Simulation summary

| crystal | symmetry | case | lab value | functional | remark | result |
|---|---|---|---|---|---|---|
| MoAsF | R3m | nanosheet, 2-layer-thick film | - | r2SCAN | doubtful | E_vac − E_VBM 6.0 eV |
| Zr4Ni3PdSn4 | P-43m | - | - | PBE | - | polycrystalline transverse sound velocity 2.954 km s⁻¹; Debye temperature from elastic constants 360.3 K |
| SnGe2Se2Te | P3m1 | - | - | MACE-MPA-0 (machine-learned potential) | - | Voigt–Reuss–Hill shear modulus 13.30 GPa; VRH Young's modulus 34.57 GPa; C11 68.60 GPa; C12 21.96 GPa; C13 21.93 GPa; C33 25.09 GPa |
| FeMnKAs2 | Cmme | - | - | PBE | doubtful: it includes the strain energy of another functional's geometry | formation energy per atom -0.3 eV per atom |
| WSTe | P6_3mc | nanosheet, 1L | - | r2SCAN+rVV10 | - | calculated band gap E_g 1.5 eV |
| B1 potassium iodide(001) surface | - | film thickness 10.8 Å | surface energy 0.139 J/m² ((001) face, extrapolated to 0 K, cleavage or contact angle) | PW91 | doubtful: it includes the strain energy of another functional's geometry | γ_surf 0.1 J/m² |
| C11b AlCr2(110) surface | - | film thickness 8.3 Å | - | SevenNet-l3i5 (machine-learned potential) | - | γ_surf 2.7 J/m² |
| Li2Se (lithium selenide) | Immm | F_i[0], biaxially strained by +0.5% in the (110) plane, supercell of 24 atoms, lithium-rich | - | SevenNet-l3i5 (machine-learned potential) | - | E_f -2.6 eV |
| Cs2PtI6 | Fm-3m | (111) surface, 6.5 Å film | - | r2SCAN | - | γ_surf 0.1 J/m² |
| D019 Rh3Mo(0001) surface | - | film thickness 6.6 Å | - | PBE | - | γ_surf 2.3 J/m² |
| FeCo | Cmmm | - | FeCo (phase not stated): saturation moment per atom 2.4 μB (293 K) | LDA | - | magnetic moment per atom 2.1 Bohr magnetons per atom |
| NiCo2Fe3 | P-3m1 | - | - | r2SCAN+rVV10 | - | near-Fermi-level density of states (DOS, window half-width ≈ 0.2 eV) 1.120 states/eV per atom; spin polarization P close to the Fermi level -74.37 %; maximum local spin moment 3.116 Bohr magnetons |